Computed values

crystal & system & functional & remark & result \\
\hline
gaseous ZrCl3(NC4H8) & NC4H8: pyrrolidino & PBE0-D3(BJ) & - & shortest Zr-Cl distance, centre to ligand 2.342 angstrom; r_max(Zr–Cl), central atom to ligand 2.355 angstrom; distance from the central Zr to the ligand N atom 1.968 angstrom; q(Zr) of the central atom, IAO 1.30 e; atoms-in-molecules (AIM) charge of the central Zr atom 2.37 e \\
amorphous-phase Si4O5N2 & reaction Si-O + NH3 → Si-NH2 + H-O of one molecule with one Si-O bond, at one 1.61 Å bond picked as typical, with the attacked Si bonded to 3 O and 1 N, and the leaving O to 2 Si at an angle of 149° to the bond, with the molecule beside it, before it reacts & r²SCAN+rVV10 & a learned potential made the glass & distance between the attacked Si and the leaving O 1.61 angstrom; d(Si–N) between the attacked atom and the N from the molecule 3.26 angstrom; r(N_mol···H_transferred) 1.02 angstrom; distance between the leaving-group oxygen and the transferring hydrogen 3.13 angstrom \\
SiMe3(NHSiMe3) adsorbed on bare monoclinic HfO2(-111) & coverage 0.76 per nm², reacted: split into SiC3H9 (on O) and SiC3H10N (on Hf), 1 Si-N bond opened & ωB97M-V//r²SCAN+rVV10 & not checked against measurements; other products may be lower & energy change on reactive adsorption of the gas-phase molecule (negative if exothermic) -2.57 eV \\
gaseous Rh(OH)⁻ & doublet, anion of: hydroxorhodium & ωB97M-V//ωB97X-D3(BJ) & a ground state's spin is unsure; spin-contaminated & electronic energy of the S = 3/2 state relative to the S = 1/2 state 0.11 eV \\
reaction Rh(EtCp)(cod)* → Rh(cyclo[CCH2CH2CHCHCH2CH2CH])(EtCp)* + H* on Rh(211) & cod: 1,5-cyclooctadiene & rev-vdW-DF2 & this method puts whole depositions too far uphill & energy of reaction with all species adsorbed separately -0.38 eV \\
single adatom of Mo on Cu(111) with one quarter of its top-layer sites taken by Al & - & PBEsol & not checked against measurements; the added element's arrangement is assumed & lowest hopping diffusion barrier 0.204 eV \\
amorphous-phase Si3N4 & reaction Si-N + NH3 → Si-NH2 + H-N of one molecule with one Si-N bond, at one 1.8 Å bond picked for a low transition state, with the attacked Si bonded to 4 N, and the leaving N to 3 Si at angles of 114° and 115° to the bond & rev-vdW-DF2 on r²SCAN+rVV10 geometries & the same calculation in r2SCAN+rVV10 missed its lab check on reaction energies; a learned potential made the glass; other bonds change too; the attacked bond doesn't fully break & product-state energy with the free molecule plus empty glass as the zero of energy (negative = more stable) 0.53 eV \\
V_Ga + 3H complex near the amorphous Al2O3/amorphous InGa3Zn2O8 interface & 2.2 Å into the amorphous InGa3Zn2O8 from interface 1 & TASK & one site in one model; the glass itself may hold the carrier; includes a wider rearrangement of the stack; the same calculation in HSE06 missed its lab check & E_t − E_v (+3/+2), a-InGa3Zn2O8 0.23 eV \\
As dangling bond (backed by one As, one Ga and one In) with added H near the interface of Al2O3 on As-terminated In0.5Ga0.5As(001) & 1.3 Å into the In0.5Ga0.5As from interface 2, the lower As-terminated (001) face of In0.5Ga0.5As against Al2O3 & HISS & one site in one model; shallow levels aren't counted; a lower structure may be missing & equilibrium defect charge state across the full band gap of In0.5Ga0.5As 0.00 e \\
InSb (indium antimonide) & B_i & HSE06 & a lower state may be missing; this method missed its lab check & most positive stable charge 1 e; lowest stable charge state 0.00 e \\
5-fold site on the GaF3(01-12) surface & reaction Ga(NMe2)* + 2 F* → Ga vacancy + GaF2(NMe2)(g) at a top Ga atom (originally bonded to 5 F), 2.01 nm² cell & r²SCAN+rVV10 & not checked against measurements; a state may be metastable; a structure isn't fully relaxed; its electronic state is in doubt & energy change on desorption of the etch product 3.51 eV \\
reaction [CeF2(H2O)6]⁺ + F⁻ ⇌ [CeF3(H2O)3] + 3 H2O in aqueous solution & - & PBE0-D3(BJ)/SMD//B3LYP-D4 with no outer waters & the same calculation in ωB97M-V/SMD missed its lab check; the method's mean absolute error on like measurements is 8.8 log units & log K for binding at 25 °C 15.2 \\
non-crystalline In–Ga–Zn oxide with [In]:[Ga]:[Zn] = 4:1:1 & In atom (neighbours O at 2.07, 2.13, 2.15, 2.16, 2.24 and 2.37 Å; nearest metal Zn at 2.94 Å; 2.81 Å from the defect) at interstitial H (charge +1; as a hydroxyl; nearest metals In at 2.5 Å, In at 2.6 Å, In at 2.8 Å, Ga at 3.1 Å and In at 3.1 Å) & HSE06 ΔSCF on r²SCAN geometries & not checked against measurements; a learned potential made the glass; without the cell's charged background, about 0.2 eV higher per unit of positive charge & ΔE_B(In 3d) with respect to the pristine-film In average 0.15 eV \\
hydroxylated monoclinic ZrO2(001), with 7.5 bridging OH per nm² & etch step *Zr + *OH + HF(g) → *Zr-F + H2O(g) (HF turning OH into H2O), 1.07 nm² cell & RPBE//r²SCAN+rVV10 & not checked against measurements & forward activation barrier starting from the adsorbed reactant 0.16 eV; transition-state energy vs. reactants at infinite separation 0.01 eV; reverse barrier height referenced to the adsorbed products 0.40 eV \\
amorphous InGaZnO4 with a low mass density of 5.53 g cm⁻³ & O atom (bonded to 3 Ga; 2.58 Å from the defect) at an O vacancy (charge +2; the missing O was bonded to 1 Ga and 3 Zn; nearest metals Ga at 2.3 Å, Zn at 2.6 Å, Zn at 3.1 Å, Zn at 3.5 Å and Ga at 3.6 Å) & LAK on r²SCAN geometries & such values missed their lab check; a learned potential made the glass & oxygen-17 quadrupolar coupling C_Q 4.98 MHz \\
hcp Ru(0001)/7 Cl atoms per nm²/hcp Ru(0001) junction & listed from the bottom up, close-packed rows parallel & LAK + Landauer transport & the same calculation in r2SCAN missed its lab check on sharp joins of pure metals; an idealized interface & RA product 1.02 fΩ m²; mean probability of electron backscattering at the interface 63.6 %; areal Landauer conductance 0.6218 ×10¹⁵ S/m² \\